compound, system, method, remark, adsorption energy (negative if bound) [eV], adsorption energy with respect to 1/2 F2(g) [eV]
atomic F adsorbed on α-quartz SiO2(10-10) with 7.6 vicinal silanols per nm², coverage 0.76 per nm², rev-vdW-DF2//r2SCAN+rVV10, the same calculation in r2SCAN+rVV10 missed its lab check, -1.25, -0.07